Simulation summary

r2SCAN+rVV10//rev-vdW-DF2 gives CHCHCCHC(ads) → CCHCCHC(ads) + H(ads) on the Rh(111) surface (remark: not checked against measurements; the slab's lower magnetic state isn't used) a reaction energy E_rxn, non-interacting separate adsorbates of 0.26 eV. RPBE//rev-vdW-DF2 predicts that the reaction C2H4* + O* → CH2CH* + OH* on Mo(111) (remark: not checked against measurements) has a reaction energy E_rxn, non-interacting separate adsorbates of 0.33 eV. rev-vdW-DF2//r2SCAN+rVV10 gives the etch step (*N)2SiF2 + HF(g) → (*N)SiF3 + *NH (HF breaking the Si-N back bond; once the site has reacted with 1 HF) on amorphous Si3N4 slab bearing 4.3 NH2 and 4.3 NH per square nanometer of surface (Si center, neighbors before reaction F (1.59 Å), F (1.61 Å), N (1.73 Å) and N (1.75 Å), scission of the 1.73 Å bond, 1.16 nm² cell) (remark: not checked against measurements; one patch of a glass that a learned potential made; one site of one small amorphous model; other bonds change too; the surface is metastable, as it has a lower form) a relative energy of the product at the best site found (separated reactants as zero) of -1.27 eV. ωB97M-V//r2SCAN+rVV10 gives the reaction SnCl4 → SnCl3* + Cl* on amorphous Al2O3 with 7.2 OH per nm² (1.11 nm² cell) (remark: not checked against measurements; one patch of a glass that a learned potential made; other bonds change too; the slab has a lower form) an adsorbed-product state energy with respect to the isolated reactants of -1.16 eV.